Simulation summary

According to r2SCAN ΔSCF on r2SCAN+rVV10 geometries, a Si atom (bonded to 3 O of the surface) of reacted SiCl2 (split into Si (on O) and 2 × Cl (on Al)) on Al2O3(0001) (α phase, clean surface) (0.73 nm⁻² coverage) (remark: not checked against measurements; other products may be lower) has a ΔE_B(Si 2p3/2) relative to Si bound to 2 Cl in SiCl2(g) of -2.89 eV, a Si 2p3/2 XPS shift due to initial-state effects, relative to Si with 2 bonded Cl neighbors in SiCl2 vapor of -1.79 eV and a final-state term of ΔBE(Si 2p3/2) vs. gas-phase SiCl2 (reference Si bonded to 2 Cl) of -1.10 eV.
At the HSE06 ΔSCF on r2SCAN+rVV10 geometries level, a Si atom (in C6H16NSi; bonded to 2 H and N, and to F of the surface) of reacted SiH3(NiPr2) (split into C6H16FNSi (with F from the slab, with no bond to the surface) and H (on Si)) on Si(100)-(2×1), with one F on each dimer atom (coverage 0.85 per nm²) (remark: not checked against measurements; other products may be lower) shows a shift in Si 2p3/2 binding energy from that of Si bonded to 3 H and N in SiH3(NiPr2) vapor of 0.74 eV.
According to HSE06 ΔSCF on r2SCAN+rVV10 geometries, a Si atom (in SiH3; bonded to 3 H, and to Ge of the surface) of the adsorbed product of the step Ge-H* + SiH3(NiPr2) → Ge-SiH3* + HNiPr2 on H-terminated Ge(100)-(2×1) (one H per dimer atom) (0.78 nm⁻² coverage) (remark: not checked against measurements; the product may have lower forms) has a shift in Si 2p3/2 binding energy from that of Si bonded to 3 H and N in SiH3(NiPr2) vapor of -1.68 eV.
At the r2SCAN ΔSCF on r2SCAN+rVV10 geometries level, a Si atom (in C7H18NSi, which has no bond to the surface; bonded to N and 3 C) of reacted trimethyl(pyrrolidino)silane (turned into C7H18NSi (with H from the slab, with no bond to the surface)) on hydroxylated anatase TiO2(001) surface (4.7 terminal OH/nm²) (0.78 nm⁻² coverage) (remark: not checked against measurements; the real surface's full reconstruction is left out; other products may be lower) shows a core-level Si 2p3/2 binding-energy shift (relative to Si bonded to N and 3 C in gaseous SiMe3(NC4H8)) of 1.59 eV, an initial-state part of the Si 2p3/2 shift (relative to Si bonded to N and 3 C in gaseous SiMe3(NC4H8)) of 2.45 eV and a final-state (screening) part of the Si 2p3/2 shift (relative to Si bonded to N and 3 C in gaseous SiMe3(NC4H8)) of -0.86 eV.
At the r2SCAN ΔSCF on r2SCAN+rVV10 geometries level, a Si atom (bonded to 3 H and Si; 2.2 Å above the adsorbate-free surface's top heavy atom) of intact adsorbed Si2H6 on fluorinated monoclinic HfO2(-111), with 18.3 F per nm² (coverage 0.76 per nm²) (remark: not checked against measurements; the surface is metastable, as it has a lower form) shows a ΔE_B(Si 2p3/2) relative to Si coordinated by 3 H and one Si in Si2H6 gas of -0.24 eV, a Si 2p3/2 chemical shift in the initial-state approximation, referenced to silicon bonded to 3 H and one Si in the free Si2H6 molecule of 0.71 eV and a Si 2p3/2 BE shift due to final-state effects (ref. Si bound to 3 H and Si in Si2H6 vapour) of -0.95 eV.
At the RPBE ΔSCF on r2SCAN+rVV10 geometries level, a Si atom (in Cl3Si; bonded to 3 Cl, and to Ru of the surface) of the adsorbed product of the step SiCl4 → SiCl3* + Cl* on bare (0001)-oriented ruthenium surface (0.99 nm⁻² coverage) (remark: not checked against measurements; the product may have lower forms) shows a work-function-corrected Si 2p3/2 binding energy shift vs. Si with 4 bonded Cl neighbours in SiCl4 vapour (Φ of the adsorbate-free surface added) of -3.73 eV.
According to HSE06 ΔSCF on r2SCAN+rVV10 geometries, a Si atom (in C3H9Si; bonded to 3 C, and to O of the surface) of reacted SiMe3Cl (split into C3H9Si (on O) and Cl (on La)) on hexagonal La2O3 with a bare (0001) surface (0.83 nm⁻² coverage) (remark: not checked against measurements; other products may be lower; a little less sure, as it converged slowly) has a ΔBE(Si 2p3/2) vs. Si bonded to 3 C and 1 Cl in Me3SiCl(g) of -1.39 eV.
At the RPBE ΔSCF on r2SCAN+rVV10 geometries level, a Si atom (bonded to F and 3 C) of intact adsorbed SiMe3F on bare (110)-oriented molybdenum surface (0.89 nm⁻² coverage) (remark: not checked against measurements; at best metastable, as a reacted form is lower; the hole is probably overscreened in this small cell) shows a core-level Si 2p3/2 binding-energy shift (relative to Si bonded to F and 3 C in gaseous SiMe3F, after adding the adsorbate-free surface's work function) of -0.57 eV.